Simulation summary

Crystal, Space group, System, Theory, Result
RbHS, Cmcm, -2% (001) biaxial strain, r2SCAN+D3(BJ), energy relative to the unstrained structure 1.499 meV per atom; average in-plane stress (tensile positive) -0.491 GPa
alpha-GeTe, -, uniaxial strain ∥ [11-20]: +2%, MS0, energy relative to the unstrained structure 2.878 meV per atom; uniaxial stress (tension positive) 1.736 GPa
AlBN2, Cm, +0.5% biaxial strain in the (100) plane, rev-vdW-DF2, energy relative to the unstrained structure 0.743 meV per atom; average in-plane stress (tensile positive) 2.722 GPa
wurtzite AlSb, P63mc, "+1.5% biaxial strain in the (0001) plane, other dimensions held", rSCAN, energy relative to the unstrained structure 5.537 meV per atom; average in-plane stress (tensile positive) 1.955 GPa
ZnTe, F-43m, -0.8% uniaxial strain along [111], PET-MAD-S 1.6 (machine-learned potential), energy relative to the unstrained structure 0.405 meV per atom; uniaxial stress (tension positive) -0.600 GPa
Al3PAsSb, C222, uniaxial strain ∥ [010]: -3%, PBEsol, energy relative to the unstrained structure 4.231 meV per atom; uniaxial stress (tension positive) -1.785 GPa
AlGa3InSb5, R3m, -2% (0001) biaxial strain, PET-OMat-S (machine-learned potential), energy relative to the unstrained structure 7.698 meV per atom; average in-plane stress (tensile positive) -2.036 GPa
GaZnAsS, R3m, +2.25% (0001) biaxial strain, r2SCAN, energy relative to the unstrained structure 10.32 meV per atom; average in-plane stress (tensile positive) 3.438 GPa